First-principles data

MS-PBEl run on Ag2ClF2 (Fddd, no. 70), (0 0 1) slab, film 7.1 angstroms in thickness finished: density of states within about 0.2 eV of the Fermi energy = 0.387 states/eV per atom
r²SCAN run on CaPdCuZn (R3m, no. 160), (11-20) slab, film 8.5 angstroms in thickness finished: density of states within about 0.2 eV of the Fermi energy = 0.441 states/eV per atom
HSE run on Au5Zn2Al2 (C2/m, no. 12), (0 1 0) slab, film 6.5 angstroms in thickness finished: density of states within about 0.2 eV of the Fermi energy = 0.277 states/eV per atom
HSE run on Ti2W2C3 (C2/m, no. 12), (1 1 0) slab, film 8.7 angstroms in thickness finished: density of states within about 0.2 eV of the Fermi energy = 0.357 states/eV per atom
HSE run on CuSe2, thin film exposing the (10-10) face, around 10 angstroms thick, outermost selenium swapped out for tellurium finished: density of states within about 0.2 eV of the Fermi energy = 0.412 states/eV per atom
GGA-PBEsol run on MgLa3Al (Cmcm, no. 63), (0 0 1) slab, film 10.9 angstroms in thickness finished: density of states within about 0.2 eV of the Fermi energy = 1.060 states/eV per atom
HSE run on Au3Ag5 (I-4m2), (100) surface, 8.1 Å film finished: density of states within about 0.2 eV of the Fermi energy = 0.270 states/eV per atom
HSE run on MnRh3Ga2 (P-3m1, no. 164), (11-20) slab, film 8.5 angstroms in thickness finished: density of states within about 0.2 eV of the Fermi energy = 0.250 states/eV per atom, spin polarization near EF = -11.22 %, maximum local spin moment = 4.390 μ_B
rMS-RPBEl run on Ti3FeRh2 (P4/mmm) finished: density of states within about 0.2 eV of the Fermi energy = 0.806 states/eV per atom
r²SCAN run on L12 VPd3 (remark: doubtful) finished: density of states within about 0.2 eV of the Fermi energy = 0.940 states/eV per atom, spin polarization near EF = 69.43 %
HSE run on TiNb3C2N2 (I4/mmm, no. 139), (1 0 0) slab, film 10.9 angstroms in thickness finished: density of states within about 0.2 eV of the Fermi energy = 0.316 states/eV per atom
WC run on TiNb (P4/mmm, no. 123), (1 1 0) slab, film 14.5 angstroms in thickness finished: density of states within about 0.2 eV of the Fermi energy = 1.579 states/eV per atom
HSE run on Co2Cu2Al (R-3m, no. 166) finished: density of states within about 0.2 eV of the Fermi energy = 0.377 states/eV per atom
GGA-PBEsol run on Y4N3 (I4/mmm, no. 139), (1 0 0) slab, film 7.3 angstroms in thickness finished: density of states within about 0.2 eV of the Fermi energy = 0.420 states/eV per atom
GGA-PBEsol run on LaYAgZn (P4mm, no. 99), (1 1 0) slab, film 5.1 angstroms in thickness finished: density of states within about 0.2 eV of the Fermi energy = 1.359 states/eV per atom
r²SCAN run on HfZr4Ag (P4/mmm, no. 123), (1 1 0) slab, film 4.4 angstroms in thickness finished: density of states within about 0.2 eV of the Fermi energy = 1.076 states/eV per atom
MS0 run on CrAl3, thin film exposing the (0001) face, thickness ≈ 9 Å finished: density of states within about 0.2 eV of the Fermi energy = 0.473 states/eV per atom, spin polarization near EF = 1.69 %, maximum local spin moment = 3.093 μ_B
r²SCAN run on Rb2TiF5 (Immm, no. 71), (0 1 0) slab, film 15.8 angstroms in thickness finished: density of states within about 0.2 eV of the Fermi energy = 0.131 states/eV per atom, spin polarization near EF = 99.99 %, maximum local spin moment = 0.865 μ_B
rev-vdW-DF2 run on YAuBi2, thin film exposing the (101) face, ~8 Å thick ({112} of the parent tetragonal lattice), outermost Bi replaced by Sb finished: density of states within about 0.2 eV of the Fermi energy = 0.473 states/eV per atom
r²SCAN run on CoSi (Pnma, no. 62), (1 0 0) slab, film 5.3 angstroms in thickness finished: density of states within about 0.2 eV of the Fermi energy = 0.459 states/eV per atom, spin polarization near EF = -30.99 %, maximum local spin moment = 1.278 μ_B
rev-vdW-DF2 run on HfVGe (P4/nmm, no. 129), (1 0 0) slab, film 7.3 angstroms in thickness finished: density of states within about 0.2 eV of the Fermi energy = 0.970 states/eV per atom
HSE run on Y6Al2N (Fm-3m, no. 225), (1 1 1) slab, film 21.9 angstroms in thickness finished: density of states within about 0.2 eV of the Fermi energy = 0.704 states/eV per atom
WC run on ScAu5 (P-62m, no. 189), (10-10) slab, film 17.3 angstroms in thickness finished: density of states within about 0.2 eV of the Fermi energy = 0.487 states/eV per atom
DFT-LDA run on Zr2Ge, thin film exposing the (100) face, around 10 angstroms thick, outermost zirconium swapped out for hafnium finished: density of states within about 0.2 eV of the Fermi energy = 1.108 states/eV per atom
HISS run on Fe4CoSi (P4/mmm, no. 123) finished: density of states within about 0.2 eV of the Fermi energy = 0.213 states/eV per atom, spin polarization near EF = -3.82 %, maximum local spin moment = 3.241 μ_B
r²SCAN run on HfTiN (P3m1, no. 156), (11-20) slab, film 9.3 angstroms in thickness finished: density of states within about 0.2 eV of the Fermi energy = 0.703 states/eV per atom
rev-vdW-DF2 run on Nb4Mo3Cr (P4/mmm, no. 123), (1 1 0) slab, film 11.2 angstroms in thickness finished: density of states within about 0.2 eV of the Fermi energy = 0.923 states/eV per atom
r²SCAN run on Ti3Sn2N5 (C2/m, no. 12), (1 0 0) slab, film 15.0 angstroms in thickness finished: density of states within about 0.2 eV of the Fermi energy = 0.186 states/eV per atom
r²SCAN run on MoPAs (C2/m, no. 12) finished: density of states within about 0.2 eV of the Fermi energy = 0.230 states/eV per atom
LDA+SOC run on Mn5Ga6 (Immm), (001) surface, 5.9 Å film finished: density of states within about 0.2 eV of the Fermi energy = 0.817 states/eV per atom, maximum local spin moment = 3.334 μ_B, magnitude of the largest atomic orbital magnetic moment = 0.022 μ_B
HISS run on ScCuGe (P-62m) finished: density of states within about 0.2 eV of the Fermi energy = 0.097 states/eV per atom
r2SCAN+SOC run on InAu2Sb (P4/mmm, no. 123) finished: density of states within about 0.2 eV of the Fermi energy = 0.381 states/eV per atom, average vF = 10.63 10⁵ m/s